Computed values

Compound; Case; Functional; Remark; Result
isolated Te⁰–Lu⁰ atom pair; lab energies for Te on stationary Lu, classical scattering off the repulsive wall of the lowest electronic state found; scalar-relativistic r2SCAN; not checked against measurements; "nuclear stopping cross section (at 173 eV) 478 eV Å²; nuclear stopping cross section (at 519 eV) 915 eV Å²; nuclear stopping cross section (at 1729 eV) 1730 eV Å²; nuclear stopping cross section (at 5188 eV) 2920 eV Å²"
isolated Mg⁰–Sb⁰ atom pair; lab energies for Mg on stationary Sb, classical scattering off the repulsive wall of the lowest electronic state found; scalar-relativistic r2SCAN; "not checked against measurements; the basis may hold a barely bound electron too tightly"; nuclear stopping cross section (at 3599 eV) 536 eV Å²